Simulation summary

According to r2SCAN with half a core hole, an O atom (neighbours Ga at 1.86 Å (which has 4 O), In at 2.10 Å (5 O), In at 2.15 Å (5 O)) in amorphous InGaZnO4 (cooled at 270 K/ps) (defect-free, quenched sample 1, 1 eV broadening, energy scale calibrated to ZnO's measured peak) (remark: such values missed their lab check; a learned potential made the glass) has an O K-edge XANES onset energy at σ = 0.25 Mb of 531.61 eV, an absorption-weighted mean photon energy ⟨E⟩ at the O K edge from 528 to 548 eV of 538.58 eV, a 1st peak energy in O K-XANES (of 2 peaks) of 533.3 eV and an absorption peak position E_peak at the O K edge (peak 2 of 2) of 537.3 eV.